formula	functional	remark	thermochemical threshold E_th(0 K) [eV]
gas-phase dissociative electron attachment e⁻ + TiCl2(NEtMe) → TiCl2 + NEtMe⁻	PBE0-D3(BJ)//ωB97X-D3(BJ)	not checked against measurements	2.86